1. Mg13Ag2 (space group P-1, no. 2), Cd(Ag), site fraction 1/6: r2SCAN meta-GGA electronic DOS in a window of about ±0.4 eV centered on the Fermi energy 0.334 states/eV per atom
2. Hf3NbC4 (space group Cmmm, no. 65), C(i)[0], 32-atom supercell: OFR2 electronic DOS in a window of about ±0.4 eV centered on the Fermi energy 0.229 states/eV per atom
3. Pd7Ni (space group Fm-3m, no. 225), H(i)[0], 32-atom supercell: GGA-PBEsol electronic DOS in a window of about ±0.4 eV centered on the Fermi energy 1.560 states/eV per atom, electron spin polarization in an energy window around EF -26.28 %, largest local magnetic moment (spin contribution) 0.960 μB
4. Mn2Ni5Si (space group Pbam, no. 55), Co(Mn), site fraction 1/8: r2SCAN meta-GGA electronic DOS in a window of about ±0.4 eV centered on the Fermi energy 0.500 states/eV per atom, electron spin polarization in an energy window around EF -20.77 %, total spin moment ms of the cell 38.6 μB, largest local magnetic moment (spin contribution) 3.701 μB